Computed values

At the r2SCAN+U level, CoNi5LiO8 (Immm, No. 71) shows a maximum altermagnetic spin splitting of 0.19 eV, an avg. altermagnetic splitting ΔE_avg of 0.034 eV and an energy of the lowest non-altermagnetic order relative to the lowest altermagnetic order of 30.6 meV per magnetic atom.

At the r2SCAN+U level, BeCu2O3 (P-4m2, No. 115) shows a maximum altermagnetic spin splitting of 0.98 eV, an avg. altermagnetic splitting ΔE_avg of 0.287 eV and an energy of the lowest non-altermagnetic order relative to the lowest altermagnetic order of 8.9 meV per magnetic atom.

At the r2SCAN+U level, pyrolusite (manganese dioxide) shows a maximum altermagnetic spin splitting of 0.62 eV, an avg. altermagnetic splitting ΔE_avg of 0.087 eV and an energy of the lowest non-altermagnetic order relative to the lowest altermagnetic order of 0.1 meV per magnetic atom.

According to r2SCAN+U, CoCsO2 (Fdd2, No. 43) has a maximum altermagnetic spin splitting of 0.36 eV, an avg. altermagnetic splitting ΔE_avg of 0.045 eV and an energy of the lowest non-altermagnetic order relative to the lowest altermagnetic order of 67.9 meV per magnetic atom.